Simulation summary

Task: estimate the PBEsol+DMFT result for WPtRu (P4/nmm).
Answer: largest persistent d-electron local moment in the paramagnet 0.146 Bohr magnetons, max. instantaneous d moment 1.589 Bohr magnetons and quasi-particle mass in units of the bare band mass 1.126